rock-salt nickel oxide
functional: rVV10
remark: not the ground state; doubtful
DOS within ~0.4 eV of E_F: 0.478 states/eV per atom

InGeTe3 [No. 162]
functional: vdW-DF2
remark: doubtful: it includes the strain energy of another functional's geometry
E_form: -0.06 eV per atom

Zn2CrS4 [No. 1]
functional: rev-vdW-DF2
remark: not the ground state
largest local magnetic moment (spin contribution): 1.097 Bohr magnetons
total-energy difference E − E(ordered I-42m): 45.89 meV per atom

BaSrHfS4 [No. 65], ε_biax = +0.5% in the (001) plane
functional: PET-MAD-S 1.6 (machine-learned potential)
E_strained − E_unstrained: 0.451 meV per atom
direction-averaged in-plane stress σ_ip (positive for tension): 0.529 GPa